Li$_{3}$GdI$_{6}$ (C2/m); hybrid DFT (HSE06); computed least direct gap: 3.89 eV
Ca2Au3Sb (Pmm2); DFT (r2SCAN); energy of formation: -0.79 eV/atom
SrIr2BeB (P4/mmm), neutral Sr vacancy; DFT (r2SCAN); change of the net moment by a vacancy: 0.00 μB
Na2CuAs (Cmcm); r²SCAN+rVV10; computed least direct gap: 0.96 eV
ScRh$_{3}$Ge$_{2}$ (P6mm); DFT (r2SCAN); energy of formation: -0.71 eV/atom
Sc7Zr2N6 (P-31m); r²SCAN+rVV10; volume: 14.2 Å³/atom
CuVO4 (Imma), element: O; r²SCAN+U; energy of a vacancy of O in a face: 0.29 eV
SrLaGaTiO$_{6}$(01$\bar{1}$5) (R3), alternative termination; DFT (r2SCAN); surface energy: 1.27 J/m2
Ba$_{4}$BiAuGa$_{6}$Se$_{10}$S$_{6}$ (Pm); DFT (r2SCAN); volume: 28.9 Å³/atom
CaWO4 (I41/a); SCAN; density: 6.19 g/cm³; vs observed: density 6.01 g/cm³ (scheelite)
CsB$_{4}$O$_{6}$ (R$\bar{3}$); DFT (r2SCAN); shear modulus: 26 GPa; Young's modulus: 66 GPa
LiMgTaO$_{4}$ (P4$_{1}$22); DFT (r2SCAN); bulk modulus: 120 GPa